Calculated properties

| Crystal | Symmetry | System | Theory | Remark | Result |
|---|---|---|---|---|---|
| thermal atomic layer deposition of W on W(110) using W((CH3)3CN)2(N(CH3)2)2 followed by Zn(C2H5)2 | - | doses: 10 Pa for 2 s then 100 Pa for 10 s, with 5 s purges | a mean-field microkinetic model on rev-vdW-DF2 (worse than guessing on published processes) | this model missed its lab check; the model has no sink for the precursor's carbon, so any that stays limits growth; no growth of W, with solid C favoured; that may be false, as this functional puts deposition too far uphill | net number of W atoms deposited per unit area per cycle at 100 °C 0.00 atoms/nm²; net number of W atoms deposited per unit area per cycle at 200 °C 0.00 atoms/nm²; net number of W atoms deposited per unit area per cycle at 300 °C 0.00 atoms/nm²; net number of W atoms deposited per unit area per cycle at 400 °C 0.00 atoms/nm² |
| otherwise adsorbate-free GaN(10-10) surface | - | reaction NH3(g) + CH3* → NH2* + CH4(g) (exchange with a surface group; the molecule's H atom bonds to the surface group's C atom, and the rest of the molecule stays on the surface) at a surface In atom next to N, adjacent N-H group, surface supercell of 1.32 nm² | HSE06-D3(BJ)//r2SCAN+rVV10 | not checked against measurements | activation barrier relative to the adsorbed state 1.66 eV; transition state energy with respect to the isolated reactants 0.04 eV; backward barrier from the adsorbed products 0.90 eV |
| monoclinic ZrO2 | - | C–La complex (C_O–La_Zr), charge 0, spin 1/2, on the O site with 4 Zr at a mean 2.21 Å, about C1 symmetry, nucleus: O with 4 Zr at 2.20 to 2.24 Å, 2.72 Å from the atom with the most spin | PBEsol on HSE06 geometries | - | isotropic ¹⁷O hyperfine constant A_iso -3.75 MHz; ¹⁷O anisotropic hfi parameter (A∥ − a)/2 -2.29 MHz; oxygen-17 quadrupole coupling constant (QCC) 0.66 MHz; Voronoi atomic spin population ρ 0.014 electrons |
| a-Ga-Zn-O (cation ratio Ga:Zn = 1:5) | - | Ga atom (bonded to 4 O and 1 H; to 4 O without the defect; 1.72 Å from the defect) at interstitial H (charge -1; as H on metal; nearest metals Zn at 1.6 Å, Ga at 1.7 Å, Ga at 3.1 Å, Zn at 3.2 Å and Zn at 3.4 Å) | r2SCAN | not checked against measurements; a learned potential made the glass; usually not the lowest form at this charge; without the cell's charged background, about 0.2 eV higher per unit of positive charge; with the core hole its sign may differ | initial-state gallium 1s core-electron binding energy minus its mean value in the film without defects -0.07 eV; Ga 1s binding energy shift in the initial-state approximation, relative to the same atom without the defect -0.23 eV |
| homogeneous gas-phase protolytic reaction between SiBr3I and HI producing SiBr2I2 and HBr | - | - | ωB97X-D3(BJ) | - | reaction entropy change ΔS at 298 K and a pressure of 1 bar 2.1 J/(mol K); zero-point energy correction to the reaction enthalpy 1.2 kJ/mol |
| clean TiN(100) slab | - | I atom (bonded to Ti of the surface) of reacted HI (split into I (on Ti) and H (on Ti)), θ = 0.86 nm⁻² | r2SCAN ΔSCF on r2SCAN+rVV10 geometries | its lab check passed, but had no case like this; other products may be lower | I 3d5/2 core-level binding energy (CLBE, Fermi-level reference, aligned to one measured peak) 619.01 eV |
| a Si dangling bond (backed by three N) with Sb in place of the Si near the interface of Si3N4 on the polar faces of Al0.25Ga0.75N | - | 5.1 Å into the amorphous Si3N4 from interface 2, the N face, (000-1), of Al0.25Ga0.75N against Si3N4 | HSE06 | one site in one model | total spin magnetic moment (q = +1) 1 μB; nearest-neighbour distance of the Sb atom (Sb–N), q = +1 2.011 Å; IAO charge of the Sb atom, charge state +1 1.25 e; largest atomic Hirshfeld spin population, on N, charge state +1 0.57 μB |
| w-AlN | - | Mg–S complex (Mg_Al–S_N), charge +1, spin 1/2, about Cs symmetry, nucleus: N with 3 Al at 1.90 to 1.96 Å and 1 Mg at 2.12 Å, with the most spin | HSE06 | - | isotropic ¹⁴N hfcc 18.0 MHz; ¹⁴N dipolar HFCC A_dip (A∥ = A_iso + 2A_dip) 33.0 MHz; ¹⁴N quadrupole coupling constant e²qQ/h 5.27 MHz; asymmetry parameter η 0.06; Voronoi atomic spin population ρ 0.698 electrons; PAW-sphere s spin population of the atom 0.016 electrons |
| clean iridium (111) surface | - | ordered monolayer of C6H6O (R-OH → RO* + ½ H2, R = phenyl), areal density 5.24 nm⁻², 2-molecule supercell | optB88-vdW on rev-vdW-DF2 geometries | not checked against measurements; a thicker slab probably binds a little more strongly | grafting energy per molecule from the vapour onto the ungrafted surface (favourable when negative) -0.34 eV |
| rhombohedral BaTiO3 | - | substitutional Nb impurity at the Ti site (Nb_Ti) | HSE06 | this method missed its lab check on levels | E_ZPL (hole capture, initial charge 0) 3.45 eV; lattice relaxation energy for hole capture by the 0 charge state 0.95 eV; mean phonon energy of the q → q + 1 hole-capture transition with q = 0 78 meV; lower-bound estimate of the Huang–Rhys parameter S for hole trapping in charge state 0 12.2; ΔE_b (classical, nonradiative hole capture, q = 0) 1.64 eV; emission peak energy for radiative hole capture in charge state 0 2.50 eV |
| monoclinic HfO2 | P21/c | W on Hf's site next to a vacancy of O, on the O site with 3 Hf neighbours at a mean 2.08 Å, net spin 1 μB at charge +3 and 2 μB at charge +2 | HISS | the spin is unsure; the pair isn't bound at some charges | ΔQ (+3/+2) 2.15 amu^½ Å; peak atomic displacement for the +3/+2 charge-state pair 0.14 Å |
| the gas-phase dissociative ionization e⁻ + SeCl(NEt2) → SeCl⁺ + NEt2 + 2 e⁻ | - | - | r2SCAN-D4//ωB97X-D3(BJ) | not checked against measurements | thermochemical reaction threshold ΔE(0 K) 11.41 eV |
| amorphous In-Zn oxide (In:Zn = 1:1) | - | O atom (neighbours In at 2.14 Å (which has 5 O), In at 2.15 Å (4 O), In at 2.16 Å (4 O); 1.53 Å from the defect) at an O vacancy (charge +2; the missing O was bonded to 4 In; nearest metals In at 1.7 Å, In at 2.5 Å, In at 2.7 Å, In at 2.7 Å and Zn at 3.5 Å), 1 eV broadening, energy scale calibrated to ZnO's measured peak | r2SCAN with a full core hole | not checked against measurements; a learned potential made the glass; the structure isn't a minimum in HSE06 | cross section at the 1st of 2 maxima in the O K-edge NEXAFS spectrum 1.38 Mb; σ_peak (O K-edge, 2nd of 2 peaks) 0.65 Mb |
| alpha-Al2O3 | R-3c | C on O's site next to a vacancy of O, net spin 1 μB at charge +3 and 0 μB at charge +2 | HSE06 | it has rearranged away from the named sites; one charge is never the lowest (negative U) | ΔQ (+3/+2) 1.66 amu^½ Å; peak atomic displacement for the +3/+2 charge-state pair 0.19 Å |
| amorphous In-Ga-Zn oxide (In:Ga:Zn = 2:1:3) | - | In atom (with a share of the trapped electrons; neighbours O at 2.15, 2.22, 2.23 and 2.39 Å; nearest metal Zn at 2.69 Å; 3.71 Å from the defect) at an O vacancy (charge 0; the missing O was bonded to 3 In and 1 Zn; nearest metals In at 2.2 Å, In at 2.3 Å, Zn at 2.4 Å, Zn at 3.2 Å and Zn at 3.2 Å) | HSE06 ΔSCF on r2SCAN geometries | not checked against measurements; a learned potential made the glass; it may ionize in a larger cell; includes a lasting rearrangement of the glass | E_B(In 3d) − ⟨E_B(In 3d, defect-free film)⟩ -0.78 eV |
| alpha-quartz GeO2 | - | Hf–vacancy complex (Hf_Ge–V_O), ground-state structure at each charge state q | DD-r2SCAN | the pair may not be bound; not checked against measurements | Ω_rel at q = 0 7.3 Å³; formation energy sensitivity to equibiaxial tensile strain in the (001) plane for the defect with charge 0, ∂E_form/∂ε -26 meV/%; dE_f/dε for uniaxial stress ∥ [100] (ε > 0 in tension, q = 0, min. over orientations) -31 meV/%; maximum ∂E_form/∂ε over orientations, uniaxial tension along [100] with lateral relaxation, charge state 0 22 meV/% |